Computed values

GaB7N8 (Imm2), at 1.5 GPa by r²SCAN+D3(BJ) => hole mass (harmonic mean over directions) 0.790 m_e
HfNb2O8Zr (P-4m2), -2% isotropic strain within the (001) plane by DFT-PBE => lattice constant a 3.514 Å, lattice constant c 10.44 Å, density 7.515 g/cm³, mean distance to the nearest neighbour 2.034 Å, shortest distance from Zr to its first shell of neighbours 2.053 Å, longest distance from Zr to its first shell of neighbours 2.053 Å
Ta2O5 (Cmmm), -1% biaxial strain in the (100) plane by DFT-PBEsol => theoretical band gap 2.08 eV [observed: Ta2O5 (phase not stated): band gap = 4.0 eV (n-type)]
P8Pb3Si3 (P-6) by DFT (LDA) => theoretical band gap 0.00 eV
BiCo4Sb3Zr4 (P-43m) by RPBE => formation energy -0.57 eV/atom
Cu3Ni (Cmmm), -1.2% isotropic strain within the (100) plane by DFT (r2SCAN) => density of states within about 0.2 eV of the Fermi level 0.470 states/eV per atom, mean Fermi velocity 5.245 10⁵ m/s
Al2GaInN4 (P3m1) by BLYP => electron effective mass 0.22 m_e
AlBN2 (Pmma), under 1.5 GPa by rev-vdW-DF2 => electron effective mass 0.50 m_e
CuGeMgO6Sn (R3) by DFT (LDA) => density of states within about 0.2 eV of the Fermi level 0.405 states/eV per atom, spin polarisation near the Fermi level -100 %, largest spin moment on one atom 0.614 μB
GaMg6Sn (P4/mmm) by DFT (LDA) => density of states within about 0.2 eV of the Fermi level 0.384 states/eV per atom
4H-Si by PET-OMAD-S (machine-learned potential) => elastic constant C44 43.00 GPa, Poisson's ratio (Hill average) 0.261, Vickers hardness (empirical estimate) 7.496 GPa, longitudinal speed of sound in a polycrystal 8.121 km/s, transverse speed of sound in a polycrystal 4.619 km/s, elastic Debye temperature 562.8 K [observed: Si (Fd-3m): Poisson's ratio = 0.279, longitudinal speed of sound = 8430 m/s, transverse speed of sound = 5.32 km/s (298 K, quasi-isotropic); Si (cubic, Fd-3m): Knoop hardness = 1150 kgf/mm² (298 K); Si (phase not stated): Debye temperature = 645 K (listed as high-temperature value)]
wurtzite InN (P63mc) by hybrid DFT (HSE06) => theoretical band gap 0.83 eV [observed: band gap = 0.7 eV (approximate)]
C2PbSn (P3m1) by DFT-PBE => theoretical band gap 0.00 eV
Si7C (P3m1) by Tersoff (force field) => volume 17.5 Å³/atom
rocksalt NZr by SCAN => density of states within about 0.2 eV of the Fermi level 0.315 states/eV per atom, mean Fermi velocity 10.71 10⁵ m/s
Ir5PdGe2Si (Amm2) by DFT-PBE => density of states within about 0.2 eV of the Fermi level 0.922 states/eV per atom
Fe3O6Se (R3) by rSCAN (remark: doubtful: it includes the strain energy of another functional's geometry) => formation energy -1.20 eV/atom
KNbO3 (Pm-3m) by PBEsol0 => theoretical band gap 3.36 eV
Cd2Zr (P63/mmc) by optB88-vdW (remark: doubtful) => density of states within about 0.4 eV of the Fermi level 1.101 states/eV per atom
In2LiMg2Ni3 (P-4m2) by DFT-PBEsol (remark: doubtful: the cell isn't fully relaxed) => formation energy -0.16 eV/atom
CoRh (R-3m) by DFT (r2SCAN) (remark: not the ground state) => magnetic moment 1.36 μB/atom
BSb (P-6m2) by rev-vdW-DF2 => bulk modulus 48 GPa
O4SiTi (Cmmm), uniaxial strain ∥ [001]: +4.5%, transverse dimensions constant by rigid-ion Morse (force field) => energy relative to the unstrained cell 25.31 meV/atom, uniaxial stress, positive in tension 17.86 GPa
ordered ZrS1.25Se0.75, two-dimensional crystal by DFT-PBEsol => electron affinity 5.30 eV
CoMo (R-3m) by EAM (force field) (remark: not the ground state) => volume 14.0 Å³/atom
HgMg3O6Zn2 (Cm) by MACE-MPA-0 (machine-learned potential) => formation energy -1.94 eV/atom
beta-TaNO (P21/c), -4.5% biaxial strain in the (001) plane, other dimensions held by DFT-PBE => hole mass (harmonic mean over directions) 1.191 m_e, energy relative to the unstrained cell 103.4 meV/atom, mean in-plane stress, positive in tension -36.98 GPa
ordered AlP0.5As0.5 (P3m1), +1% [0001] uniaxial strain by DFT (LDA) => hole mass (harmonic mean over directions) 0.343 m_e, energy relative to the unstrained cell 0.927 meV/atom, uniaxial stress, positive in tension 1.407 GPa
Mo4Ni3Pt (P4/mmm) by DFT-PBEsol => volume 13.3 Å³/atom
Li2CdSiO4 (C2/m), -2.4% biaxial strain in the (001) plane by GLLB-SC => theoretical band gap 4.35 eV
ordered GaAs0.5Sb0.5 (Pmm2), +2.4% isotropic strain within the (100) plane by MACE-MPA-0 (machine-learned potential) => volume 27.6 Å³/atom
Ba2NbO6Zr (P4/mmm) by MACE-MPA-0 (machine-learned potential) => lowest optical phonon at the zone centre (negative if imaginary) 72.60 cm⁻¹